DFT results

Task: estimate the r2SCAN meta-GGA result for Fᵢ migration in GaSb (path: the lowest for long-range travel, charge -1) (remark: it may have changed its form; not checked against measurements).
Answer: minimum hopping barrier among orientations at ε_biaxial = +2% in the (001) plane 0.577 eV